First-principles data

Calculations on the (110) facet of Al4 Co1 Cu1 Ru2 (No. 99) (10.5 Å film) with r²SCAN yield a net moment of 0.09 μB per atom.

With PBEsol, we obtain for the (010) facet of Fe2 Ni1 Pd1 Pt2 (No. 8) (7.6 Å film) a net moment of 1.35 μB per atom.

With AM05, we obtain for a (110) film of Co2Pt (about 7 Å thick ({100} on the underlying cubic axes)) a net moment of 1.30 μB per atom.

Calculations on Cr1 Pt5 (No. 8) with r²SCAN yield a net moment of 0.50 μB per atom.

With PBEsol, we obtain for the (100) surface of MnRh5Cu2 (I4/mmm) (7.5 Å film) a net moment of 0.31 μB per atom.

Calculations on the (110) surface of Ir4Co (I4/m) (4.2 Å film) with HSE06 yield a net moment of 1.31 μB per atom.

Calculations on Ca6VSO7 (F-43m) with r²SCAN yield a net moment of 0.07 μB per atom.

With PBEsol, we obtain for the (100) facet of ε-HFeO2 (8.3 Å film) a net moment of 0.91 μB per atom.

With HSE06, we obtain for the (110) facet of Fe2 Ni2 Pd1 Pt1 (No. 123) (7.4 Å film) a net moment of 1.51 μB per atom.

Calculations on the (110) facet of Cs2 Ni3 S4 (No. 69) (5.0 Å film) with r²SCAN yield a net moment of 0.22 μB per atom.

Calculations on Fe2 Ni5 Pt2 (No. 12) with HSE06 yield a net moment of 1.26 μB per atom.

Calculations on a (010) film of LiFePb2O6 (about 8 Å thick (on the ordered crystal's own axes), with Sn for the outermost Pb) with r²SCAN yield a net moment of 0.47 μB per atom.

Calculations on Fe8 Ge3 Si1 Zr2 (No. 38) with PBEsol yield a net moment of 0.50 μB per atom.

Calculations on the (001) surface of Pt6Ni5Zn (Immm) (17.2 Å film) with PBEsol yield a net moment of 0.39 μB per atom.

Calculations on Fe1 Pd4 (No. 87) with OFR2 yield a net moment of 0.90 μB per atom.

With optPBE-vdW, we obtain for the (110) facet of Co2 Sc1 Ti1 (No. 225) (6.4 Å film) a net moment of 0.00 μB per atom.

Calculations on the (100) facet of As1 Mn1 O8 Y2 (No. 119) (7.1 Å film) with HSE06 yield a net moment of 0.17 μB per atom.

With r2SCAN+rVV10, we obtain for the (100) surface of BaCoSi (P4/nmm) (3.9 Å film) a net moment of 0.11 μB per atom.

With HSE06, we obtain for the (11-20) surface of Pt2PdNi3 (P3m1) (8.0 Å film) a net moment of 0.75 μB per atom.

Calculations on the (110) facet of Co2 Y3 Zn1 (No. 123) (4.7 Å film) with mBEEF yield a net moment of 0.25 μB per atom.

With r²SCAN, we obtain for the (100) facet of Mg1 Ni5 (No. 65) (10.7 Å film) a net moment of 0.50 μB per atom.

With r²SCAN, we obtain for the (100) surface of Sr2GdO4 (Pbam) (15.3 Å film) a net moment of 0.86 μB per atom.

With r²SCAN, we obtain for a (0001) film of Ru4Co (about 11 Å thick ({111} on the underlying cubic axes), with Cu for the outermost Ru) (remark: doubtful) a net moment of 0.67 μB per atom.

With PBEsol, we obtain for the (311) facet of L12 MnNi3 (No. 221) (4.2 Å film) a net moment of 1.34 μB per atom.

With PBEsol, we obtain for a (101) thin film of Cl2 Co2 O4 Sr3 (about 8 Å thick) a net moment of 0.42 μB per atom.

With PBEsol, we obtain for Co1 Cu9 Sb2 (No. 164) a net moment of 0.11 μB per atom.

With HSEsol, we obtain for KFeCl4 (P21/c) a net moment of 0.83 μB per atom.

Calculations on a (100) thin film of Nb1 Ni8 (about 11 Å thick ({110} on the underlying cubic axes), with Pd for the outermost Ni) with r²SCAN yield a net moment of 0.30 μB per atom.

Calculations on the (101) surface of CoPd4Al5 (P4/mmm) (11.6 Å film) with HSE12s yield a net moment of 0.15 μB per atom.

With r²SCAN, we obtain for the (100) facet of Fe1 Mn3 (No. 139) (3.5 Å film) a net moment of 3.54 μB per atom.

With AM05, we obtain for Ag1 Ti1 V1 Zr3 (No. 139) a net moment of 0.05 μB per atom.

With rev-vdW-DF2, we obtain for Ag1 Br2 Cl6 Cu3 (No. 8) a net moment of 0.20 μB per atom.